First-principles data

## Y₆Zn₂Al₃In (I4mm)
GGA-PBEsol results
formation energy per atom: -0.44 eV atom⁻¹